crystal	space group	case	functional	remark	result
IrNiGe2Si2	R-3m	As substituting for Ge, 1 in 8	r²SCAN	-	electronic DOS in a window of about ±0.4 eV centered on the Fermi energy 0.266 states/eV per atom
Ca₂Zn₃In	Cm	-	HISS	-	electronic DOS in a window of about ±0.4 eV centered on the Fermi energy 0.366 states/eV per atom
RuIrNi₂Al₄	R-3m	-	AM05	-	electronic DOS in a window of about ±0.4 eV centered on the Fermi energy 0.473 states/eV per atom
CoAu3Al6	P3m1	neutral Au vacancy (next to 8 Al and 3 Au), 40-atom cell	optB86b-vdW	-	electronic DOS in a window of about ±0.4 eV centered on the Fermi energy 0.251 states/eV per atom
WMo2Ga	P42/mmc	-	r²SCAN	-	electronic DOS in a window of about ±0.4 eV centered on the Fermi energy 0.400 states/eV per atom; VRH shear modulus G 134.3 GPa; VRH Young's modulus 342.6 GPa; C11 474.9 GPa; C12 150.8 GPa; C13 135.4 GPa
MgCdSSe	P4/mmm	Ga substituting for Mg, 1 in 8	HSE06	doubtful: this method may have relaxed the cell to another structure than the given one	electronic DOS in a window of about ±0.4 eV centered on the Fermi energy 0.084 states/eV per atom
Y₂BiO₂	I4/mmm	Zr(Bi), 1 in 5	r²SCAN	-	electronic DOS in a window of about ±0.4 eV centered on the Fermi energy 0.159 states/eV per atom
La₂Y₂O	P4/mmm	-	r²SCAN	-	electronic DOS in a window of about ±0.4 eV centered on the Fermi energy 0.938 states/eV per atom
Sc₆ZnTe₂	P-62m	Y(Sc) (12-fold site), 1 in 18	PBEsol	-	electronic DOS in a window of about ±0.4 eV centered on the Fermi energy 1.138 states/eV per atom
PdNi3In6	P3m1	-	r²SCAN	-	electronic DOS in a window of about ±0.4 eV centered on the Fermi energy 0.318 states/eV per atom
Ta₄SeS	Imma	-	r2SCAN+D3(BJ)	-	electronic DOS in a window of about ±0.4 eV centered on the Fermi energy 0.528 states/eV per atom; E_mix (ref. Ta₂Se and Ta₂S, both P4/nmm) 5.510 meV/atom
Si₂CGe	Pmc2₁	-	r²SCAN	-	electronic DOS in a window of about ±0.4 eV centered on the Fermi energy 0.068 states/eV per atom
RuPtNi2Si8	P-1	-	r²SCAN	-	electronic DOS in a window of about ±0.4 eV centered on the Fermi energy 0.224 states/eV per atom
Zr₈In₂C₃N₃	P-3m1	neutral V(C) (site 1 of 2), 48-atom cell	HISS	-	electronic DOS in a window of about ±0.4 eV centered on the Fermi energy 0.256 states/eV per atom
B2 RuSi	-	Au(Si), 1 in 16	PBEsol	-	electronic DOS in a window of about ±0.4 eV centered on the Fermi energy 0.248 states/eV per atom
CaTi2Ir2	I4/mmm	neutral Ca-on-Ti antisite, 25-atom cell	PBEsol	-	electronic DOS in a window of about ±0.4 eV centered on the Fermi energy 0.688 states/eV per atom
Hf₅In	P-62m	-	BEEF-vdW	-	electronic DOS in a window of about ±0.4 eV centered on the Fermi energy 0.834 states/eV per atom
Ir₂SnPb	Amm2	-	vdW-DF-C09	-	electronic DOS in a window of about ±0.4 eV centered on the Fermi energy 0.486 states/eV per atom
Ti₃VC₂	P6₃/mmc	-	r²SCAN	doubtful: the cells may differ in a second way, such as a distortion that only some of them made, so their differences needn't come from the stated change	electronic DOS in a window of about ±0.4 eV centered on the Fermi energy 0.695 states/eV per atom
PdCuTe₄	P2/m	-	TASK	-	electronic DOS in a window of about ±0.4 eV centered on the Fermi energy 0.482 states/eV per atom
Pt₃Pd₅	R-3m	-	MS0	-	electronic DOS in a window of about ±0.4 eV centered on the Fermi energy 1.558 states/eV per atom
Pd₇Ag₅	Pmm2	Li(Pd) (site 1 of 5), 1 in 21	r²SCAN	-	electronic DOS in a window of about ±0.4 eV centered on the Fermi energy 0.669 states/eV per atom
HfWTi₂O₈	C2/m	-	PBEsol	doubtful: it relaxed to a cell whose proportions differ from the given one's by over 8%	electronic DOS in a window of about ±0.4 eV centered on the Fermi energy 0.532 states/eV per atom; largest on-site spin moment 0.000 Bohr magnetons
Rh3CuAl4	Pmmm	neutral Rh-on-Al antisite (next to 8 Rh), 32-atom cell	r²SCAN	-	electronic DOS in a window of about ±0.4 eV centered on the Fermi energy 0.427 states/eV per atom
WAl5	P6322	Sn substituting for Al (site 1 of 3), 1 in 30	HISS	-	electronic DOS in a window of about ±0.4 eV centered on the Fermi energy 0.170 states/eV per atom
CaY₂Cu	P4/mmm	Zn(Cu), 1 in 8	LDA	-	electronic DOS in a window of about ±0.4 eV centered on the Fermi energy 1.303 states/eV per atom
Sc5TiAs6	C2/m	neutral Sc vacancy (site 2 of 3), 36-atom cell	LDA	-	electronic DOS in a window of about ±0.4 eV centered on the Fermi energy 0.273 states/eV per atom
SrNi₄Cu₈	I4/mmm	Co(Cu) (9-fold site), 3.12% Co	PBEsol	-	electronic DOS in a window of about ±0.4 eV centered on the Fermi energy 0.671 states/eV per atom; DOS spin polarization near E_F -10.31 %; largest on-site spin moment 1.476 Bohr magnetons
NiPt₂I₉	P321	-	r²SCAN	-	electronic DOS in a window of about ±0.4 eV centered on the Fermi energy 0.520 states/eV per atom; DOS spin polarization near E_F -29.00 %; largest on-site spin moment 1.156 Bohr magnetons
Pt₂Sn₃	P6₃/mmc	vanadium-for-Sn substitution (6-fold site), 5.56% V	r²SCAN	-	electronic DOS in a window of about ±0.4 eV centered on the Fermi energy 0.343 states/eV per atom; DOS spin polarization near E_F 10.97 %; total spin magnetic moment of the cell 2.38 Bohr magnetons; largest on-site spin moment 2.545 Bohr magnetons
Pd₇SiAl₈	Cmmm	middle pair	HSE06	-	electronic DOS in a window of about ±0.4 eV centered on the Fermi energy 0.212 states/eV per atom
Mn2FeGeN	I4/mcm	-	PBEsol	-	electronic DOS in a window of about ±0.4 eV centered on the Fermi energy 1.044 states/eV per atom